Simulation summary

r2SCAN meta-GGA run on RhAgSe₄ [P2/m, no. 10] finished: interband imaginary permittivity ε″ at 3 eV = 12, interband imaginary permittivity ε″ at 5 eV = 3.8
r2SCAN meta-GGA run on AgLi [I4₁/amd, no. 141] finished: interband imaginary permittivity ε″ at 3 eV = 2.0, interband imaginary permittivity ε″ at 5 eV = 3.4
r2SCAN meta-GGA run on HfScGe [P4/nmm, no. 129] finished: interband imaginary permittivity ε″ at 3 eV = 12, interband imaginary permittivity ε″ at 5 eV = 9.1
r2SCAN+rVV10 run on AlGaPd₂Ba₂ [Ibam, no. 72] finished: interband imaginary permittivity ε″ at 0.5 eV = 58, interband imaginary permittivity ε″ at 0.75 eV = 34, interband imaginary permittivity ε″ at 1 eV = 23, interband imaginary permittivity ε″ at 1.25 eV = 19, interband imaginary permittivity ε″ at 1.5 eV = 19, interband imaginary permittivity ε″ at 2 eV = 14